## hexagonal strontium nickelate, under biaxial strain of +0.8% in the (11-20) plane
AM05 results
energy relative to the unstrained cell: 0.990 meV/atom
mean in-plane stress, positive in tension: 1.814 GPa

## CaFeO6PbSr [F-43m, #216]
DFT (PBEsol) results
net moment: 0.34 μB per atom

## C14H24Pb2 [C2/m, #12]
r2SCAN+D3(BJ) results
volume: 10.8 Å³ per atom

## Li2MgS4Si [C2, #5]
RPA@r2SCAN results
remark: doubtful: it includes the strain energy of another functional's geometry
energy relative to the I-42m order: -8.519 meV/atom